- CsYMnBr₆ (space group P312): HSE06 hybrid DFT maximum absolute local magnetic moment on Mn (atomic-sphere integration) 4.57 Bohr magnetons
- CuZnSi₂O₆ (space group C2/c): HSE06 hybrid DFT maximum absolute local magnetic moment on Cu (atomic-sphere integration) 0.78 Bohr magnetons
- KAgYBr₆ (space group C2): HSE06 hybrid DFT maximum absolute local magnetic moment on Ag (atomic-sphere integration) 0.33 Bohr magnetons, maximum absolute local magnetic moment on Br (atomic-sphere integration) 0.13 Bohr magnetons
- Fe5Ti3O12 (space group P1): HSE06 hybrid DFT maximum absolute local magnetic moment on Fe (atomic-sphere integration) 3.96 Bohr magnetons, maximum absolute local magnetic moment on O (atomic-sphere integration) 0.11 Bohr magnetons